Formula  Symmetry  Functional  Calculated minimum vertical band gap [eV]
trigonal MgBe2As2  P-3m1, trigonal  r2SCAN  2.888